DFT results

| Formula | Space group | System | Method | Result |
|---|---|---|---|---|
| YLaO₃ | #161 | temperature: 300 | Boltzmann equation in PET-MAD, on a structure that the potential relaxed and DFT didn't | ratio of coherences' conductivity κC to total lattice thermal conductivity at 300 K (Boltzmann equation, machine-learned force field) 4 %; fraction of the scattering of heat-carrying phonons arising from four-phonon (4ph) processes at 300 K in a Boltzmann transport calculation with a machine learning interatomic potential (MLIP) 4 %; Λ at κ_cum/κL = 0.5 (MLP-based phonon BTE, 300 K) 96.0 nm |
| SnLaK | #216 | temperature: 300, grain: 50 | Boltzmann equation in PET-MAD, on a structure that the potential relaxed and DFT didn't | ratio of coherences' conductivity κC to total lattice thermal conductivity at 300 K (Boltzmann equation, machine-learned force field) 2 %; fraction of the scattering of heat-carrying phonons arising from four-phonon (4ph) processes at 300 K in a Boltzmann transport calculation with a machine learning interatomic potential (MLIP) 16 %; Λ at κ_cum/κL = 0.5 (MLP-based phonon BTE, 300 K) 26.3 nm; average lattice thermal conductivity at 300 K for a grain size of 50 nm (BTE, machine-learning potential) 1.16 W/(m·K) |
| ThLa₂O₄Te | #129 | temperature: 300 | Boltzmann equation in PET-MAD, on a structure that the potential relaxed and DFT didn't | ratio of coherences' conductivity κC to total lattice thermal conductivity at 300 K (Boltzmann equation, machine-learned force field) 3 %; fraction of the scattering of heat-carrying phonons arising from four-phonon (4ph) processes at 300 K in a Boltzmann transport calculation with a machine learning interatomic potential (MLIP) 5 %; Λ at κ_cum/κL = 0.5 (MLP-based phonon BTE, 300 K) 20.8 nm |
| Nb₂MgO₄ | #51 | temperature: 300 | Boltzmann equation in PET-MAD, on a structure that the potential relaxed and DFT didn't | ratio of coherences' conductivity κC to total lattice thermal conductivity at 300 K (Boltzmann equation, machine-learned force field) 1 %; fraction of the scattering of heat-carrying phonons arising from four-phonon (4ph) processes at 300 K in a Boltzmann transport calculation with a machine learning interatomic potential (MLIP) 3 %; Λ at κ_cum/κL = 0.5 (MLP-based phonon BTE, 300 K) 38.0 nm |
| Be₂CaAs₂ | #164 | temperature: 300, grain: 50 | Boltzmann equation in PET-MAD, on a structure that the potential relaxed and DFT didn't | ratio of coherences' conductivity κC to total lattice thermal conductivity at 300 K (Boltzmann equation, machine-learned force field) 1 %; fraction of the scattering of heat-carrying phonons arising from four-phonon (4ph) processes at 300 K in a Boltzmann transport calculation with a machine learning interatomic potential (MLIP) 15 %; Λ at κ_cum/κL = 0.5 (MLP-based phonon BTE, 300 K) 46.6 nm; average lattice thermal conductivity at 300 K for a grain size of 50 nm (BTE, machine-learning potential) 11.58 W/(m·K) |
| BaCa(CO3)2 | P21/m | temperature: 300 | Boltzmann equation in PET-MAD, on a structure that the potential relaxed and DFT didn't | ratio of coherences' conductivity κC to total lattice thermal conductivity at 300 K (Boltzmann equation, machine-learned force field) 34 %; fraction of the scattering of heat-carrying phonons arising from four-phonon (4ph) processes at 300 K in a Boltzmann transport calculation with a machine learning interatomic potential (MLIP) 24 %; Λ at κ_cum/κL = 0.5 (MLP-based phonon BTE, 300 K) 5.1 nm |
| HfAlF₇ | #4 | temperature: 300 | Boltzmann equation in PET-MAD, on a structure that the potential relaxed and DFT didn't | ratio of coherences' conductivity κC to total lattice thermal conductivity at 300 K (Boltzmann equation, machine-learned force field) 10 %; fraction of the scattering of heat-carrying phonons arising from four-phonon (4ph) processes at 300 K in a Boltzmann transport calculation with a machine learning interatomic potential (MLIP) 7 %; Λ at κ_cum/κL = 0.5 (MLP-based phonon BTE, 300 K) 18.4 nm |
| Y₂Ge₂O₇ | #227 | temperature: 300 | Boltzmann equation in PET-MAD, on a structure that the potential relaxed and DFT didn't | ratio of coherences' conductivity κC to total lattice thermal conductivity at 300 K (Boltzmann equation, machine-learned force field) 8 %; fraction of the scattering of heat-carrying phonons arising from four-phonon (4ph) processes at 300 K in a Boltzmann transport calculation with a machine learning interatomic potential (MLIP) 8 %; Λ at κ_cum/κL = 0.5 (MLP-based phonon BTE, 300 K) 46.4 nm |
| Cd₂Sr₅Se₇ | #12 | temperature: 300 | Boltzmann equation in PET-MAD, on a structure that the potential relaxed and DFT didn't | ratio of coherences' conductivity κC to total lattice thermal conductivity at 300 K (Boltzmann equation, machine-learned force field) 36 %; fraction of the scattering of heat-carrying phonons arising from four-phonon (4ph) processes at 300 K in a Boltzmann transport calculation with a machine learning interatomic potential (MLIP) 15 %; Λ at κ_cum/κL = 0.5 (MLP-based phonon BTE, 300 K) 3.2 nm |
| UCs₄O₅ | #79 | temperature: 300 | Boltzmann equation in PET-OMat, on a structure that the potential relaxed and DFT didn't | ratio of coherences' conductivity κC to total lattice thermal conductivity at 300 K (Boltzmann equation, machine-learned force field) 12 %; fraction of the scattering of heat-carrying phonons arising from four-phonon (4ph) processes at 300 K in a Boltzmann transport calculation with a machine learning interatomic potential (MLIP) 14 %; Λ at κ_cum/κL = 0.5 (MLP-based phonon BTE, 300 K) 13.8 nm |
| LuKO₂ | #166 | temperature: 300 | Boltzmann equation in PET-MAD, on a structure that the potential relaxed and DFT didn't | ratio of coherences' conductivity κC to total lattice thermal conductivity at 300 K (Boltzmann equation, machine-learned force field) 2 %; fraction of the scattering of heat-carrying phonons arising from four-phonon (4ph) processes at 300 K in a Boltzmann transport calculation with a machine learning interatomic potential (MLIP) 10 %; Λ at κ_cum/κL = 0.5 (MLP-based phonon BTE, 300 K) 33.0 nm |
| ordered Ba₀.₅Sr₀.₅GeO₃ | #15 | temperature: 300 | Boltzmann equation in PET-OMat, on a structure that the potential relaxed and DFT didn't | ratio of coherences' conductivity κC to total lattice thermal conductivity at 300 K (Boltzmann equation, machine-learned force field) 25 %; fraction of the scattering of heat-carrying phonons arising from four-phonon (4ph) processes at 300 K in a Boltzmann transport calculation with a machine learning interatomic potential (MLIP) 10 %; Λ at κ_cum/κL = 0.5 (MLP-based phonon BTE, 300 K) 4.2 nm |
| CoNi₂CsO₆ | #162 | temperature: 300 | Boltzmann equation in PET-MAD, on a structure that the potential relaxed and DFT didn't | ratio of coherences' conductivity κC to total lattice thermal conductivity at 300 K (Boltzmann equation, machine-learned force field) 2 %; fraction of the scattering of heat-carrying phonons arising from four-phonon (4ph) processes at 300 K in a Boltzmann transport calculation with a machine learning interatomic potential (MLIP) 4 %; Λ at κ_cum/κL = 0.5 (MLP-based phonon BTE, 300 K) 48.0 nm |
| LaSr₂RbF₈ | #139 | temperature: 300 | Boltzmann equation in PET-MAD, on a structure that the potential relaxed and DFT didn't | ratio of coherences' conductivity κC to total lattice thermal conductivity at 300 K (Boltzmann equation, machine-learned force field) 10 %; fraction of the scattering of heat-carrying phonons arising from four-phonon (4ph) processes at 300 K in a Boltzmann transport calculation with a machine learning interatomic potential (MLIP) 7 %; Λ at κ_cum/κL = 0.5 (MLP-based phonon BTE, 300 K) 27.0 nm |
| RuVAs | #216 | temperature: 300 | Boltzmann equation in PET-OMat, on a structure that the potential relaxed and DFT didn't | ratio of coherences' conductivity κC to total lattice thermal conductivity at 300 K (Boltzmann equation, machine-learned force field) 1 %; fraction of the scattering of heat-carrying phonons arising from four-phonon (4ph) processes at 300 K in a Boltzmann transport calculation with a machine learning interatomic potential (MLIP) 5 %; Λ at κ_cum/κL = 0.5 (MLP-based phonon BTE, 300 K) 60.4 nm |
| ordered In₀.₅Ga₀.₅BO₃ | #148 | temperature: 300 | Boltzmann equation in PET-OMAD, on a structure that the potential relaxed and DFT didn't | ratio of coherences' conductivity κC to total lattice thermal conductivity at 300 K (Boltzmann equation, machine-learned force field) 2 %; fraction of the scattering of heat-carrying phonons arising from four-phonon (4ph) processes at 300 K in a Boltzmann transport calculation with a machine learning interatomic potential (MLIP) 5 %; Λ at κ_cum/κL = 0.5 (MLP-based phonon BTE, 300 K) 57.6 nm |
| La₂CO₅ | #63 | temperature: 300 | Boltzmann equation in PET-MAD, on a structure that the potential relaxed and DFT didn't | ratio of coherences' conductivity κC to total lattice thermal conductivity at 300 K (Boltzmann equation, machine-learned force field) 8 %; fraction of the scattering of heat-carrying phonons arising from four-phonon (4ph) processes at 300 K in a Boltzmann transport calculation with a machine learning interatomic potential (MLIP) 15 %; Λ at κ_cum/κL = 0.5 (MLP-based phonon BTE, 300 K) 20.6 nm |
| WBe₃N₄ | #215 | temperature: 300 | Boltzmann equation in PET-MAD, on a structure that the potential relaxed and DFT didn't | ratio of coherences' conductivity κC to total lattice thermal conductivity at 300 K (Boltzmann equation, machine-learned force field) 1 %; fraction of the scattering of heat-carrying phonons arising from four-phonon (4ph) processes at 300 K in a Boltzmann transport calculation with a machine learning interatomic potential (MLIP) 4 %; Λ at κ_cum/κL = 0.5 (MLP-based phonon BTE, 300 K) 152.9 nm |
| CoHfAs | #216 | temperature: 300 | Boltzmann equation in PET-OMat, on a structure that the potential relaxed and DFT didn't | ratio of coherences' conductivity κC to total lattice thermal conductivity at 300 K (Boltzmann equation, machine-learned force field) 0.0 %; fraction of the scattering of heat-carrying phonons arising from four-phonon (4ph) processes at 300 K in a Boltzmann transport calculation with a machine learning interatomic potential (MLIP) 5 %; Λ at κ_cum/κL = 0.5 (MLP-based phonon BTE, 300 K) 68.5 nm |
| RhK₃F₆ | #148 | temperature: 300 | Boltzmann equation in PET-MAD, on a structure that the potential relaxed and DFT didn't | ratio of coherences' conductivity κC to total lattice thermal conductivity at 300 K (Boltzmann equation, machine-learned force field) 26 %; fraction of the scattering of heat-carrying phonons arising from four-phonon (4ph) processes at 300 K in a Boltzmann transport calculation with a machine learning interatomic potential (MLIP) 17 %; Λ at κ_cum/κL = 0.5 (MLP-based phonon BTE, 300 K) 13.9 nm |
| TaO₂I | #63 | temperature: 300 | Boltzmann equation in PET-MAD, on a structure that the potential relaxed and DFT didn't | ratio of coherences' conductivity κC to total lattice thermal conductivity at 300 K (Boltzmann equation, machine-learned force field) 1 %; fraction of the scattering of heat-carrying phonons arising from four-phonon (4ph) processes at 300 K in a Boltzmann transport calculation with a machine learning interatomic potential (MLIP) 10 %; Λ at κ_cum/κL = 0.5 (MLP-based phonon BTE, 300 K) 38.9 nm |
| Cd₂BaP₂ | #164 | temperature: 300 | Boltzmann equation in PET-MAD, on a structure that the potential relaxed and DFT didn't | ratio of coherences' conductivity κC to total lattice thermal conductivity at 300 K (Boltzmann equation, machine-learned force field) 1 %; fraction of the scattering of heat-carrying phonons arising from four-phonon (4ph) processes at 300 K in a Boltzmann transport calculation with a machine learning interatomic potential (MLIP) 22 %; Λ at κ_cum/κL = 0.5 (MLP-based phonon BTE, 300 K) 40.5 nm |
| LaBa₂SbO₆ | #148 | temperature: 300 | Boltzmann equation in PET-MAD, on a structure that the potential relaxed and DFT didn't | ratio of coherences' conductivity κC to total lattice thermal conductivity at 300 K (Boltzmann equation, machine-learned force field) 27 %; fraction of the scattering of heat-carrying phonons arising from four-phonon (4ph) processes at 300 K in a Boltzmann transport calculation with a machine learning interatomic potential (MLIP) 22 %; Λ at κ_cum/κL = 0.5 (MLP-based phonon BTE, 300 K) 1.8 nm |
| ordered K₀.₅Li₀.₅BeSb | #164 | temperature: 300, grain: 50 | Boltzmann equation in PET-MAD, on a structure that the potential relaxed and DFT didn't | ratio of coherences' conductivity κC to total lattice thermal conductivity at 300 K (Boltzmann equation, machine-learned force field) 2 %; fraction of the scattering of heat-carrying phonons arising from four-phonon (4ph) processes at 300 K in a Boltzmann transport calculation with a machine learning interatomic potential (MLIP) 15 %; Λ at κ_cum/κL = 0.5 (MLP-based phonon BTE, 300 K) 20.5 nm; average lattice thermal conductivity at 300 K for a grain size of 50 nm (BTE, machine-learning potential) 3.12 W/(m·K) |
| Ga₂CuSiP₃S | #31 | temperature: 300 | Boltzmann equation in PET-MAD, on a structure that the potential relaxed and DFT didn't | ratio of coherences' conductivity κC to total lattice thermal conductivity at 300 K (Boltzmann equation, machine-learned force field) 1 %; fraction of the scattering of heat-carrying phonons arising from four-phonon (4ph) processes at 300 K in a Boltzmann transport calculation with a machine learning interatomic potential (MLIP) 6 %; Λ at κ_cum/κL = 0.5 (MLP-based phonon BTE, 300 K) 167.6 nm |
| AlPtF₇ | #74 | temperature: 300 | Boltzmann equation in PET-MAD, on a structure that the potential relaxed and DFT didn't | ratio of coherences' conductivity κC to total lattice thermal conductivity at 300 K (Boltzmann equation, machine-learned force field) 14 %; fraction of the scattering of heat-carrying phonons arising from four-phonon (4ph) processes at 300 K in a Boltzmann transport calculation with a machine learning interatomic potential (MLIP) 13 %; Λ at κ_cum/κL = 0.5 (MLP-based phonon BTE, 300 K) 16.6 nm |
| NbO₂Br | #62 | temperature: 300 | Boltzmann equation in PET-MAD, on a structure that the potential relaxed and DFT didn't | ratio of coherences' conductivity κC to total lattice thermal conductivity at 300 K (Boltzmann equation, machine-learned force field) 3 %; fraction of the scattering of heat-carrying phonons arising from four-phonon (4ph) processes at 300 K in a Boltzmann transport calculation with a machine learning interatomic potential (MLIP) 7 %; Λ at κ_cum/κL = 0.5 (MLP-based phonon BTE, 300 K) 28.2 nm |
| LiRb₂TeI | #129 | temperature: 300 | Boltzmann equation in PET-MAD, on a structure that the potential relaxed and DFT didn't | ratio of coherences' conductivity κC to total lattice thermal conductivity at 300 K (Boltzmann equation, machine-learned force field) 13 %; fraction of the scattering of heat-carrying phonons arising from four-phonon (4ph) processes at 300 K in a Boltzmann transport calculation with a machine learning interatomic potential (MLIP) 18 %; Λ at κ_cum/κL = 0.5 (MLP-based phonon BTE, 300 K) 6.8 nm |
| SnZrO₄ | #65 | temperature: 300, grain: 20 | Boltzmann equation in PET-MAD, on a structure that the potential relaxed and DFT didn't | ratio of coherences' conductivity κC to total lattice thermal conductivity at 300 K (Boltzmann equation, machine-learned force field) 1 %; fraction of the scattering of heat-carrying phonons arising from four-phonon (4ph) processes at 300 K in a Boltzmann transport calculation with a machine learning interatomic potential (MLIP) 4 %; Λ at κ_cum/κL = 0.5 (MLP-based phonon BTE, 300 K) 54.4 nm; average lattice thermal conductivity at 300 K for a grain size of 20 nm (BTE, machine-learning potential) 9.68 W/(m·K) |
| Rb2GeS3 | C2/m | temperature: 300 | Boltzmann equation in PET-MAD, on a structure that the potential relaxed and DFT didn't | ratio of coherences' conductivity κC to total lattice thermal conductivity at 300 K (Boltzmann equation, machine-learned force field) 26 %; fraction of the scattering of heat-carrying phonons arising from four-phonon (4ph) processes at 300 K in a Boltzmann transport calculation with a machine learning interatomic potential (MLIP) 17 %; Λ at κ_cum/κL = 0.5 (MLP-based phonon BTE, 300 K) 5.3 nm |
| Sr₂CSO₆ | #6 | temperature: 300 | Boltzmann equation in PET-MAD, on a structure that the potential relaxed and DFT didn't | ratio of coherences' conductivity κC to total lattice thermal conductivity at 300 K (Boltzmann equation, machine-learned force field) 19 %; fraction of the scattering of heat-carrying phonons arising from four-phonon (4ph) processes at 300 K in a Boltzmann transport calculation with a machine learning interatomic potential (MLIP) 16 %; Λ at κ_cum/κL = 0.5 (MLP-based phonon BTE, 300 K) 8.2 nm |
| TiCu₄Se₄ | #215 | temperature: 300 | Boltzmann equation in PET-MAD, on a structure that the potential relaxed and DFT didn't | ratio of coherences' conductivity κC to total lattice thermal conductivity at 300 K (Boltzmann equation, machine-learned force field) 4 %; fraction of the scattering of heat-carrying phonons arising from four-phonon (4ph) processes at 300 K in a Boltzmann transport calculation with a machine learning interatomic potential (MLIP) 17 %; Λ at κ_cum/κL = 0.5 (MLP-based phonon BTE, 300 K) 95.1 nm |